DFT results

Fe2CoAs2P4 (P-1, #2), wavelength: 248
functional: HSE06 with independent particles, at long wavelengths
zero-frequency IPA birefringence from the HSE06 band structure: 0.025